Simulation summary

high-temperature hexagonal BaAl₂O₄ (uniaxial strain ∥ [0001]: +2.4%, transverse dimensions constant) was studied in PBEsol, where its mean electron mass equals 0.43 m_e. monoclinic ordered GaSb₀.₂₅As₀.₇₅ [Cm] was studied in rev-vdW-DF2 (remark: doubtful: it includes the strain energy of another functional's geometry), where its energy of formation equals -0.2 eV/atom. orthorhombic C₂N₂O [Pbca] was studied in r²SCAN+D3(BJ), where its hole mass (harmonic mean over directions) equals 2.384 m_e. Within RPA@r²SCAN, Sm-type Li (remark: doubtful: it includes the strain energy of another functional's geometry) is found to have an energy relative to the bcc structure of -7.54 meV/atom. rhombohedral Pb₂ScBiO₆ [R-3] (-0.75% axial strain in the [0001] direction) was studied in PBEsol, where its mean electron mass equals 0.53 m_e. Within mTASK, rhombohedral CsReF₆ [R-3m] is found to have a net moment of 0.2 μB/atom. Within r2SCAN, tetragonal Sc₂HfAs₃ [I4/mmm] is found to have a density of 6.777 g/cm³, a mean distance to the nearest neighbour of 2.708 Å, a lattice constant a of 3.849 Å, a lattice constant c of 16.32 Å and a mean distance from the Hf site to its 6 nearest neighbours of 2.713 Å. Within PBEsol, TiTaRe3 [Fmm2] (at 20 GPa) is found to have a volume of 14 Å³/atom. Within PBEsol, rhombohedral In₂PbMgCl₆ [R-3] is found to have a mean electron mass of 0.65 m_e. Within r²SCAN+rVV10, RuFeCoGa [F-43m] is found to have a density of states within about 0.2 eV of the Fermi level of 0.551 states/eV per atom, a mean Fermi velocity of 3.259 10⁵ m/s, a spin polarisation near the Fermi level of -35.94 % and a largest spin moment on one atom of 3.052 μB. Within r2SCAN, Ca2Ni6SnC [R-3m] (-1.2% biaxial strain in the (0001) plane) (remark: doubtful: the average over energy may be far from the value at the Fermi level itself, and can even change the other way) is found to have a density of states within about 0.2 eV of the Fermi level of 0.486 states/eV per atom. Within PBEsol, trigonal Fe₃Co₄Si₂ [P-3m1] is found to have a net moment of 1.3 μB/atom. orthorhombic HfVCr₂N₂ [Amm2] was studied in LDA, where its density of states within about 0.2 eV of the Fermi level equals 1.025 states/eV per atom, its spin polarisation near the Fermi level equals 2.69 % and its largest spin moment on one atom equals 0.243 μB. orthorhombic AuCuZn₂ [Pmmn] (-0.8% (001) biaxial strain) was studied in PBEsol, where its theoretical band gap equals 0.0 eV. Within HSE06, Pb3MgS4 [P4/mmm] (+3% biaxial strain in the (001) plane) is found to have a lattice constant a of 4.260 Å, a lattice constant c of 11.47 Å, a density of 6.176 g/cm³, a mean distance to the nearest neighbour of 2.734 Å, a shortest distance from Mg to its first shell of neighbours of 2.558 Å and a longest distance from Mg to its first shell of neighbours of 3.012 Å. Within PET-MAD-S 1.6 (machine-learned potential), orthorhombic CaBrCl [Cmmm] is found to have a lowest optical phonon at the zone centre (negative if imaginary) of 10.26 cm⁻¹. Within HSE06, tetragonal Sr₄Zn [I4/mmm] (+1.2% (100) biaxial strain) is found to have a theoretical band gap of 0.0 eV. TiAu4 [I4/m] (+1.5% uniaxial strain along [110]) was studied in PBEsol, where its density of states within about 0.2 eV of the Fermi level equals 0.639 states/eV per atom, its energy relative to the unstrained cell equals 1.109 meV/atom and its uniaxial stress, positive in tension equals 1.526 GPa. tetragonal MgScAlTe₄ [I-4] was studied in mTASK, where its hole mass (harmonic mean over directions) equals 1.152 m_e. Within r2SCAN, hexagonal TiNb₂ [P6₃/mmc] is found to have a density of 6.987 g/cm³, a mean distance to the nearest neighbour of 2.802 Å, a lattice constant a of 5.444 Å, a lattice constant c of 8.655 Å and a mean distance from the Nb site to its first shell of neighbours of 2.899 Å. Tl2RbAsF6 [Fm-3m] (on the lattice of Cs2RbAsF6) was studied in evGW@r²SCAN, where its reflectance at 589 nm equals 5.520 %, its refractive index at 589 nm equals 1.614, its extinction coefficient at 589 nm equals 0.000, its refractive index at 193 nm equals 1.816 and its extinction coefficient at 193 nm equals 0.150. Within G0W0+BSE, orthorhombic SbInO₃ [Pnma] is found to have a refractive index at 589 nm with excitons of 2.561. Within r2SCAN, rhombohedral ordered Sc₂GeTe₀.₂₅Se₀.₇₅ [R-3m] (lattice fixed to that of Sc₈Si₄TeSe₃) is found to have a mean distance to the nearest neighbour of 2.725 Å and a mean distance from the Ge site to its 6 nearest neighbours of 2.705 Å. tetragonal Rb₂TeCl₄Br₂ [I4/mmm] (+0.8% axial strain in the [110] direction) was studied in CHGNet 0.3.0 (machine-learned potential), where its volume equals 34 Å³/atom.